r2SCAN meta-GGA predicts that orthorhombic W₅Ti₂ in Fmmm has a formation energy of -0.02 eV per atom.
mTASK gives W2HfS2Se4 in P3m1 (remark: doubtful: so small a gap may close between the k-points) a calculated energy gap of 0.05 eV.
PBEsol+DMFT gives hexagonal NiPt₃ in P6₃/mmc (under 8 GPa pressure) a largest persistent d-electron local moment in the paramagnet of 0.434 μB, a maximum short-time (τ = 0) d-shell moment of 1.058 μB and a quasiparticle mass renormalisation of 1.654.
DFT-LDA predicts that trigonal thallium(I) selenide in P3̄m1 (in the unit cell of In₂Se) has a calculated energy gap of 0.00 eV.
PBEsol+DMFT predicts that cubic GaNi₂S₄ in Fd3̄m has a largest persistent d-electron local moment in the paramagnet of 0.516 μB, a maximum short-time (τ = 0) d-shell moment of 1.196 μB and a quasiparticle mass renormalisation of 1.887.
DFT-LDA predicts that orthorhombic AlPd₂Sr₂ in Fdd2 (remark: doubtful: it includes the strain energy of another functional's geometry) has a formation energy of -0.68 eV per atom.
PET-MAD-S 1.6 (machine-learned potential) predicts that V4GaPb in P4/mmm has a Hill-averaged shear modulus G_H of 63.84 GPa, a polycrystalline Young's modulus (Hill) of 165.9 GPa, a C11 of 197.3 GPa, a C12 of 131.7 GPa, a C13 of 98.95 GPa and a C33 of 192.2 GPa.
MS-B86bl gives TaPtSe4 in P-3m1 (P-3m1 order with 50% unlike pairs) (remark: doubtful: the cell's symmetry or starting geometry may have kept it from a lower structure) a near-Fermi-level density of states (DOS, window half-width ≈ 0.4 eV) of 0.434 states/eV per atom.
r2SCAN meta-GGA predicts that Cd2As2O7 in P-1 has a density of 5.295 g/cm^3, an average distance from each atom to its closest neighbor of 1.790 Å, a cell parameter a of 4.893 Å, a lattice parameter b of 5.735 Å, a unit cell dimension c of 11.45 Å and a mean distance between the Cd site and its first-shell neighbors of 2.293 Å.
r2SCAN meta-GGA gives W3Ta2TiAl2 in Pm a mean atomic volume of 16.1 A^3/atom.
GLLB-SC gives orthorhombic SnBrCl in Cmmm a harmonic average of the effective mass of holes over crystal directions of 0.717 m_0.
MS-PBEl gives MnZn in P4/mmm (remark: doubtful) a magnetization M of 1.64 μB/atom.
rev-vdW-DF2 gives monoclinic BiAsSb₂S₃Te₃ in Pm (in the unit cell of ScBiSb₂S₃Te₃) a 589 nm reflectivity of 64.39 %, a real part of the complex refractive index at 589 nm of 5.139, an extinction coefficient κ (λ = 589 nm) of 4.476, a real part of the complex refractive index at 193 nm of 1.228 and an extinction coefficient κ (λ = 193 nm) of 1.438.
PET-MAD-S 1.6 (machine-learned potential) gives tetragonal Ag₂LiSbSe₄ in I4̄ a lowest optical-branch frequency at the BZ center (negative for an imaginary mode) of 17.38 cm^-1.
r2SCAN meta-GGA gives Ni6PtPd in Cm a formation energy of -0.03 eV per atom.
r2SCANh gives CaRuO4 in I41/amd an energy at which optical absorption first reaches 10 per micrometre of 2.357 eV, a 589 nm reflectivity of 17.70 %, a real part of the complex refractive index at 589 nm of 2.453, an extinction coefficient κ (λ = 589 nm) of 0.004, a real part of the complex refractive index at 193 nm of 2.223 and an extinction coefficient κ (λ = 193 nm) of 1.296.
GGA-PBEsol predicts that hexagonal lanthanum fluoride in P6₃/mmc (+1% uniaxial strain parallel to [0001]) has a ⟨ε_⊥⟩ of -0.202 %.
r2SCAN meta-GGA predicts that monoclinic CrNa₃H₆ in C2/m (under biaxial strain of -1.5% in the (001) plane) has a maximum atom-resolved spin moment of 2.976 μB, a median photon energy of the optical transitions of 6.802 eV, an E_strained − E_unstrained of 1.155 meV atom⁻¹ and an average in-plane normal stress (+ tensile, − compressive) of -1.071 GPa.
GGA-PBEsol gives trigonal cesium hexafluororhenate(IV) in P3̄m1 a calculated energy gap of 1.61 eV.
PBEsol+DMFT gives cubic AlFe₂Cr in F4̄3m a calculated energy gap of 0.00 eV.
HSE06 hybrid DFT predicts that rhombohedral Pt₄Mo in R3̄m has a bulk modulus B of 277 GPa.
HSE06 hybrid DFT gives Sr4AuZn3 in Pmm2 a formation energy of -0.31 eV per atom.
MS2 gives AuAlSnSe4 in I-4 a mean atomic volume of 26.5 A^3/atom.
B3PW91 predicts that monoclinic InK₃H₂F₄ in C2/m has a calculated energy gap of 6.93 eV.